Computed values

monoclinic Al₂Te₂BrI (Cm) by optPBE-vdW → direction-averaged hole mass mh (harmonic mean) 0.597 mₑ, modulus of rigidity (Hill average) 6.58 GPa, Hill-averaged Young's modulus 16.62 GPa, Poisson's ratio (Hill) 0.263